Simulation summary

DFT (PBEsol) gives the (311) surface of 3C-elemental silver (4.9 Å film) an electronic density of states near the Fermi level (within about 0.2 eV) of 0.305 states/eV per atom. DFT (r2SCAN) gives the (010) surface of barium monosilicide (BaSi) (Pnma) (6.1 Å film) an electronic density of states near the Fermi level (within about 0.2 eV) of 0.994 states/eV per atom. TASK gives Ta$_{5}$W$_{3}$ (P4/mmm) an electronic density of states near the Fermi level (within about 0.2 eV) of 0.824 states/eV per atom. OFR2 predicts that a (010)-oriented film of silver difluoride (AgF$_{2}$) (about 11 Å thick, with I for the outermost F) has an electronic density of states near the Fermi level (within about 0.2 eV) of 0.637 states/eV per atom. DFT (r2SCAN) gives the (10-10) surface of La2Fe3 (P-3m1) (7.0 Å film) an electronic density of states near the Fermi level (within about 0.2 eV) of 0.763 states/eV per atom, a DOS spin polarization near E$_{F}$ of -21.95 % and a largest local magnetic moment (spin contribution) of 2.405 Bohr magnetons. hybrid DFT (HSE06) gives a (001)-oriented film of RhPt$_{2}$ (about 12 Å thick, with Pd for the outermost Pt) an electronic density of states near the Fermi level (within about 0.2 eV) of 1.179 states/eV per atom. optPBE-vdW predicts that CoCuAl$_{5}$ (R3m) has an electronic density of states near the Fermi level (within about 0.2 eV) of 0.431 states/eV per atom, a DOS spin polarization near E$_{F}$ of -12.03 % and a largest local magnetic moment (spin contribution) of 0.590 Bohr magnetons. hybrid DFT (HSE06) gives W4Rh5Zn (P4/mmm) an electronic density of states near the Fermi level (within about 0.2 eV) of 0.381 states/eV per atom. v2-sregTM predicts that the (0001) surface of Ir$_{2}$In$_{3}$ (P-3m1) (22.0 Å film) has an electronic density of states near the Fermi level (within about 0.2 eV) of 0.553 states/eV per atom. DFT (PBEsol) predicts that the (001) surface of LaZnAl (Pnma) (11.2 Å film) has an electronic density of states near the Fermi level (within about 0.2 eV) of 0.682 states/eV per atom. DFT (r2SCAN) predicts that a (001) film of Ra2AuO3 (about 13 Å thick (on the ordered crystal's own axes)) has an electronic density of states near the Fermi level (within about 0.2 eV) of 0.070 states/eV per atom. HISS+SOC gives Au$_{2}$SnSb (R3m) an electronic density of states near the Fermi level (within about 0.2 eV) of 0.379 states/eV per atom and an average Fermi velocity of 10.85 10⁵ m/s.